| Formula | System | Theory | Remark | Closest approach of the molecule's Ru to any surface O atom [Å] | Largest Ru-C bond stretch on adsorption [%] | Adsorbate net charge from Bader analysis [e] |
|---|---|---|---|---|---|---|
| amorphous MoO3 with an OH density of 4.1 nm⁻², as a model of native Mo oxide | bis(2,4-dimethylpentadienyl)ruthenium adsorbed, A = 1.46 nm² per cell | r²SCAN+rVV10 | a structure isn't fully relaxed; includes a surface proton's move; its electronic state is in doubt; one patch of a glass that a learned potential made | 2.06 | 6 | 1.68 |